{"compound": "AgPt₃O", "space_group": "#129", "method": "DFT (r2SCAN)", "volume [A^3/atom]": 15}